Computed values

formula & case & theory & ¹⁷O nuclear quadrupole coupling e²Qq/h [MHz] & integrated spin magnetization in the atom's Voronoi volume [electrons] \\
\hline
m-hafnium oxide & Si$_{Hf}$-Nb$_{Hf}$ pair, charge 0, spin 1/2, about C1 symmetry, nucleus: O with 1 Nb at 2.01 Å and 2 Hf at 2.15 to 2.18 Å, 2.01 Å from the atom with the most spin & r2SCAN on HSE06 geometries & -1.08 & 0.019 \\